First-principles data

ordered ZnS$_{0.25}$Se$_{0.75}$ in P3m1, No. 156 by DD-RSH-CAM => calculated maximum gap around the Fermi energy 3.018 eV, calculated gap between the highest occupied and lowest unoccupied levels 3.018 eV
FrKCl$_{2}$ in R$\bar{3}$m, No. 166, Na-for-K substitution, 1 out of 7 by DFT-HSE06 => calculated maximum gap around the Fermi energy 5.683 eV, calculated gap between the highest occupied and lowest unoccupied levels 5.683 eV
BeAl2SiN4 in I-42m, Cd substituting for Al, 1 in 16 by DSH => calculated maximum gap around the Fermi energy 3.423 eV, total spin moment m$_{s}$ of the cell 1 Bohr magnetons, largest local magnetic moment (spin contribution) 0.151 Bohr magnetons
BaSrBiSbO$_{6}$ in R3, No. 146, Pb-for-Bi substitution, 1 out of 4 by r²SCAN+rVV10 => calculated maximum gap around the Fermi energy 1.574 eV, calculated gap between the highest occupied and lowest unoccupied levels 0.000 eV